Computed values

[LDA] rutile cell of 8 TiO₂ formula units with 1 Ti replaced with Ga and 1 Li inserted interstitially, lowest arrangement found, stress-free, space group P-1, the ideal rutile cell's axes a ≤ b, single domain at 0 K and fixed strain (remark: the same calculation in r2SCAN+rVV10 missed its lab check; undoped rutile TiO2 comes out much too soft): εr along b between E = −1 and +1 MV/cm = 113, induced polarization ΔP along b at E = 1 MV/cm = 9.88 μC cm⁻², charged energy density for a b-axis field of 1 MV/cm = 4.70 J/cm³
[transition-state theory on r2SCAN+rVV10 (no better than guessing on published processes)] bare TiC(100) versus amorphous SiO2 with 4.1 OH per nm², initial uptake of HfCl4 with no inhibitor, precursor at 10 Pa (remark: this method missed its lab check on sticking probabilities; first steps on ideal surfaces, not a film's selectivity; one patch of a glass that a learned potential made; the slab has a lower form; this approach missed its lab check on selectivity; uptake on TiC(100) may be too high): log10 of the uptake rate on TiC(100) over that on SiO₂ at 150 °C = 0.0, log10 of the uptake rate on TiC(100) over that on SiO₂ at 250 °C = 0.0, log10 of the uptake rate on TiC(100) over that on SiO₂ at 350 °C = 0.0
[ωB97M-V/SMD//B3LYP-D4 with no outer waters] [BiF₃(H₂O)₂](aq), dist. sq. pyramidal, mult. = 1: intrinsic atomic orbital (IAO) charge of the Bi atom = 1.90 e, mean IAO charge of the coordinated fluorine atoms = -0.70 e, average IAO charge per water ligand = 0.10 e, IAO partial charge of the most positively charged hydrogen atom = 0.427 e
[ωB97M-V//ωB97X-D3(BJ)] the gas-phase ligand exchange VCl4 + Al(CH3)3 → V(CH3)Cl3 + Al(CH3)2Cl (remark: not checked against measurements; part of the path wasn't followed, so the barrier may be higher): transition-state enthalpy at 298 K (relative to the separated reactants, doublet path) = -17.6 kJ/mol
[r2SCAN+rVV10] a-SiO₂ with 4.1 surface OH sites per nm², etch step (*O)2SiF2 + H2O(g) + H2O(g) → (*O)SiF2(OH) + *OH + H2O(g) (H2O breaking the Si-O back bond, with a second H2O as the proton's relay; once the site has reacted with 1 HF), site: Si, initial bonds: F 1.57 Å, F 1.58 Å, O 1.60 Å, O 1.61 Å, bond broken: 1.61 Å, cell area: 1.45 nm² (remark: one patch of a glass that a learned potential made; one site of one small amorphous model; the surface is metastable, as it has a lower form): energy of the highest occupied state of the initial slab, referenced to vacuum = -8.03 eV, E_LUMO (slab, before reaction, vs. vacuum) = -1.70 eV, change in the slab's outward dipole per simulation cell on going from the unreacted surface to the saddle point = -0.47 e Å
[PBEsol + Boltzmann transport with electron-phonon scattering] NiAs-type PtSb (space group P63/mmc) (remark: the same calculation in r2SCAN missed its lab check): phonon-limited electrical resistivity along a at 295 K = 15.1 micro-ohm cm, ρph along the c axis at 295 K = 19.5 micro-ohm cm, electron-phonon resistivity ρe-ph at 295 K (inverse of the orientationally averaged conductivity) = 16.4 micro-ohm cm, electron mean free path at 295 K, ρλ/ρph = 6.30 nm
[PBE0-D3(BJ)//ωB97X-D3(BJ)] unimolecular decomposition of GeCl₃(NCO)(g) to GeCl₂(NCO)(g) and Cl(g) (remark: not checked against measurements): D_0 = 3.78 eV
[HSE06 on r2SCAN geometries] amorphous Ga-Zn mixed oxide with a molar Ga-to-Zn ratio of 1:5, O atom (of a hydroxyl; neighbours Zn at 1.98 Å (which has 4 O), Zn at 2.02 Å (4 O), Zn at 2.06 Å (4 O); H at 0.970 Å; 0.97 Å from the defect) at interstitial H (charge -1; as a hydroxyl; nearest metals Zn at 2.5 Å, Zn at 2.5 Å, Zn at 2.6 Å, Zn at 2.6 Å and Zn at 3.1 Å) (remark: such values missed their lab check; a learned potential made the glass; metals trap two of the electrons, and in HSE06 such forms are almost never as stable as charge +1; includes a lasting rearrangement of the glass): nuclear quadrupole coupling constant C_Q of ¹⁷O = -6.86 MHz, quadrupolar asymmetry parameter ηQ = 0.28
[PBE0-D3(BJ)//ωB97X-D3(BJ)] the gas-phase abstraction Pt(CH3)2(cod) + OH → Pt(cyclo[CH2CH2CHCHCH2CHCHCH])(CH3)2 + H2O, cod: 1,5-cyclooctadiene (remark: the same calculation in ωB97M-V missed its lab check on transition metals' reaction enthalpies): ΔrH(298 K) = -119.7 kJ mol⁻¹
[PBE0-D3(BJ)//ωB97X-D3(BJ)] gas-phase dissociative electron attachment e⁻ + SiCl3(NEt2) → SiCl2(NEt2)⁻ + Cl (remark: not checked against measurements): thermochemical threshold at 0 K = 2.48 eV
[ωB97X-D3(BJ)] first-order saddle point on the gas-phase protolysis pathway from RuOF₄ + HCl to RuOClF₃ + HF, singlet pathway: imaginary-mode wavenumber (magnitude) = 571 cm-1, sum of Hirshfeld charges on the atoms of the first reactant = -0.10 e
[r2SCAN on PBEsol geometries] moly disilicide (space group I4/mmm), O atoms dispersed at random in the lattice interstices, 12.2 for every 100 atomic sites of the perfect crystal (remark: a cell changed shape, which a film might not allow; not fully relaxed): density of states at the Fermi level = 0.14 states/(eV atom)